1. melt-quenched amorphous HfAlScOx (Hf:Al:Sc = 37:33:30): r²SCAN+rVV10 (remark: a learned potential made the glass) average Z*(Al) 2.92 e, average Z*(Hf) 4.80 e, average Z*(O) -2.29 e, average Z*(Sc) 3.70 e
2. melt-quenched amorphous SiBAlOx (Si:B:Al = 37:33:30): r²SCAN+rVV10 (remark: a learned potential made the glass) average Z*(Al) 2.71 e, average Z*(B) 2.22 e, average Z*(O) -1.61 e, average Z*(Si) 3.19 e
3. melt-quenched amorphous indium tin zinc oxide (In0.67Sn0.28Zn0.05O1.615): r²SCAN+rVV10 (remark: a learned potential made the glass) gravimetric density 6.703 g/cm^3, Young's modulus (Y) 105.234 GPa, mean number of nearest neighbours around a cation 5.652, mean bond length ⟨d⟩ 2.126 Å, per-atom formation energy -1.758 eV per atom
4. melt-quenched amorphous HfSiLaTiOx (Hf:Si:La:Ti = 54:24:11:11): r²SCAN+rVV10 (remark: a learned potential made the glass) Cahill–Pohl κ_min at 300 K 0.88 W/m·K, high-temperature limit of the Cahill-Pohl minimum thermal conductivity 0.97 W/m·K, longitudinal wave velocity 4.70 km s⁻¹, transverse acoustic velocity 2.50 km s⁻¹
5. melt-quenched amorphous Si0.729B0.212C0.059:H (15 at.% H, ρ = 2.402 g/cm³): r²SCAN+rVV10 (remark: a learned potential made the glass; this method failed its lab check; its conductivities tend to be low) AF thermal conductivity at 600 K 0.759 W/m·K
6. melt-quenched amorphous Zr-Hf-La-O-N (cation ratio Zr:Hf:La = 58:30:12, N/(N+O) = 0.27): r²SCAN with HSE06's shift (remark: a learned potential made the glass) computed optical band gap (Tauc) 3.455 eV, refractive index at a wavelength of 633 nm 2.365
7. melt-quenched amorphous Zr-La-O-N (cation ratio Zr:La = 85:15, N/(N+O) = 0.2): r²SCAN+rVV10 (remark: a learned potential made the glass) average Z*(La) 4.34 e, average Z*(N) -3.33 e, average Z*(O) -2.70 e, average Z*(Zr) 5.04 e
8. melt-quenched amorphous LaAlHfSiOx (La:Al:Hf:Si = 41:28:17:14): r²SCAN+rVV10 (remark: a learned potential made the glass) dielectric constant (electronic part) 3.63, zero-frequency dielectric constant 15.8
9. melt-quenched amorphous AlNO (atomic ratio Al:N:O = 42.9:14.3:42.9), carbon on the nitrogen site, average over sites: HSE06 (remark: this method missed its lab check in oxides; a learned potential made the glass; only 3 of 6 sites gave a value) vertical (Franck–Condon) 0 → +1 transition level above the VBM -0.33 eV, E_CBM − ε_vert(0→+1) 4.71 eV
10. melt-quenched amorphous Hf-Al-O-N (cation ratio Hf:Al = 57:43, N/(N+O) = 0.22): r²SCAN+rVV10 (remark: a learned potential made the glass; this method failed its lab check; its conductivities tend to be low) k_AF (T = 300 K) 0.840 W/m·K, α(300 K) 0.337 mm²/s
11. amorphous Sb50Te50: r²SCAN+rVV10 (remark: a learned potential made the glass) specific heat capacity in the harmonic approximation at 500 K 0.198 J g⁻¹ K⁻¹, specific heat capacity in the harmonic approximation at 600 K 0.199 J g⁻¹ K⁻¹
12. melt-quenched amorphous Ge–Sb–Se (38 at.% Ge, 25 at.% Sb and 37 at.% Se): r²SCAN+rVV10 (remark: a learned potential made the glass) gravimetric density 5.233 g/cm^3, Young's modulus (Y) 34.133 GPa, mean number of nearest neighbours 3.100, mean bond length ⟨d⟩ 2.582 Å, per-atom formation energy -0.038 eV per atom